Simulation summary

Calculations on Si substituting for Ga in Pt2Ga2Al (space group P-3m1) (1 in 18) with DFT (r2SCAN) yield an a of 4.249 Å, a c lattice constant of 5.160 Å, a ⟨d⟩ from the doped site to its 11 NNs of 2.784 Å and a ΔV/V (per-atom volumes) of -0.180 %. Calculations on neodymium dioxide(010) surface (space group #12) (4.0 Å thick film) with DFT (r2SCAN) yield an ionization potential of 3.85 eV.